DFT results

According to r²SCAN+D4, 1T-TiTe2 in P-3m1 has a highest zone-centre vibrational wavenumber excluding the longitudinal-optical (LO) shift of 266 cm-1.